Computed values

1. LuO3Sc [C2/m]: DFT (PBE) ΔE_f -3.5 eV per atom
2. HfMoN2 [P-6]: DFT (PBE) ΔE_f -1.1 eV per atom
3. GeI2La2 [R-3m]: r2SCAN+D3(BJ) ΔE_f -1.7 eV per atom
4. C2SiTa2V [I4mm]: r2SCAN meta-GGA (remark: doubtful: it includes the strain energy of another functional's geometry) ΔE_f -0.4 eV per atom
5. BiGeSbTe4 [R3m]: rVV10 ΔE_f -0.1 eV per atom
6. GaInS6Y2 [P-6m2]: DFT (PBEsol) ΔE_f -1.3 eV per atom
7. Sn4Se5S3 [Cm]: MACE-MPA-0+D3(BJ) (machine-learned potential) ΔE_f -0.5 eV per atom
8. AgLuTe2 [I4/mcm]: SevenNet-0 (machine-learned potential) ΔE_f -0.6 eV per atom
9. AsNb2PS6 [Cm]: DFT (PBE) (remark: doubtful: it includes the strain energy of another functional's geometry) ΔE_f -0.5 eV per atom
10. AlLu2O6Sc [I4/m]: SevenNet-0 (machine-learned potential) ΔE_f -3.3 eV per atom
11. manganese telluride [Cmcm]: DFT (PBE) (remark: doubtful: it includes the strain energy of another functional's geometry) ΔE_f -0.1 eV per atom [observed: MnTe (NiAs type, P63/mmc): formation enthalpy = -111.3 kJ/mol]
12. O5SnW [Pm]: DFT (PBE) (remark: doubtful: it includes the strain energy of another functional's geometry) ΔE_f -1.7 eV per atom
13. FeSb2Sc3Y3 [Amm2]: PET-OMat-S (machine-learned potential) ΔE_f -0.6 eV per atom
14. NbSnS3Se [P3m1]: PBE+D3(BJ) ΔE_f -0.6 eV per atom
15. Sn4GeSi3 [Pm]: SevenNet-0 (machine-learned potential) ΔE_f 0.1 eV per atom
16. H2LiN [I-4]: MACE-MPA-0+D3(BJ) (machine-learned potential) ΔE_f -0.7 eV per atom [observed: formation enthalpy = -179.6 kJ/mol]
17. Sc2AlN3 [P-3m1]: MACE-MPA-0 (machine-learned potential) ΔE_f -1.7 eV per atom
18. CSiW2 [P-6m2]: PET-MAD-S 1.6 (machine-learned potential) ΔE_f -0.1 eV per atom
19. R-phase bismuth ferrite: WC (remark: not the ground state; doubtful: it includes the strain energy of another functional's geometry) ΔE_f -1.2 eV per atom
20. Mo2Si8TaW [I-4m2]: DFT (PBE) ΔE_f -0.4 eV per atom
21. Ga7Ni4Zn2 [C2/m]: DFT (PBE) ΔE_f -0.2 eV per atom
22. O8SiZr3 [Cmmm]: DFT (PBE) (remark: doubtful: it includes the strain energy of another functional's geometry) ΔE_f -3.1 eV per atom
23. AgMo [Cmmm]: DFT-LDA (remark: doubtful: it includes the strain energy of another functional's geometry) ΔE_f 0.4 eV per atom
24. AlGa2ScSe6 [R3]: MACE-MPA-0 (machine-learned potential) ΔE_f -0.8 eV per atom